Computed values

PBEsol ΔSCF on r2SCAN+rVV10 geometries run on aminated monoclinic HfO2(001), with 3.8 bridging NH2 and 3.8 bridging OH per nm², Mo atom (in ClMoO2; bonded to 2 O and Cl, and to N and O of the surface) of the adsorbed product of the step N-H* + MoO2Cl2 → N-MoO2Cl* + HCl, coverage 0.95 per nm² (remark: its lab check passed, but had no case like this; the surface is metastable, as it has a lower form; its calibration, in a metal, may not carry over; the product may have lower forms; less sure, as electrons probably drifted into a level that the hole pulls down; functionals disagree widely; less sure for a transition metal in a compound) finished: binding energy Eb of the molybdenum 3d5/2 level with respect to the vacuum level of the surface without adsorbates (calibrated to one measured line) = 235.98 eV
PBEsol ΔSCF on r2SCAN+rVV10 geometries run on β-Si3N4(0001) with 6.0 NH2 and 6.0 NH per nm², Mo atom (in a molecule with no bond to the surface; bonded to 4 N) of intact adsorbed Mo(NtBu)2(NMe2)2, coverage 0.67 per nm² (remark: its lab check passed, but had no case like this; its calibration, in a metal, may not carry over; less sure for a transition metal in a compound) finished: binding energy Eb of the molybdenum 3d5/2 level with respect to the vacuum level of the surface without adsorbates (calibrated to one measured line) = 234.32 eV
LAK ΔSCF on r2SCAN geometries run on m-HfO2(010) sandwiched by Mo(110) electrodes, Mo atom (bonded to 1 N at 2.08 Å and 9 Mo at 2.60 to 3.19 Å; bonded to the added N; in the electrode's outer plane) at N on O's site (1.4 Å outside the electrode's outer plane) in a stack (remark: atoms' shifts narrowly missed their lab check; one small model of the interface) finished: Fermi-level-referenced Mo 3d5/2 binding energy (calibrated with one measured line) = 227.88 eV, Mo 3d core-level shift relative to the mean binding energy inside the defect-free electrode = -0.30 eV
PBEsol ΔSCF on r2SCAN+rVV10 geometries run on bare Mo(110) surface, surface Mo atom (bonded to 10 Mo, and to Si of the adsorbate; 0.1 Å above the adsorbate-free surface's top heavy atom) beside reacted SiI4 (split into Si (on Mo) and 4 × I (on Mo)), coverage 0.89 per nm² (remark: its lab check passed, but had no case like this; other products may be lower) finished: Mo 3d5/2 BE (vs. EF, one-point calibration to experiment) = 227.77 eV, Mo 3d5/2 core-level shift with respect to the substrate line = -0.12 eV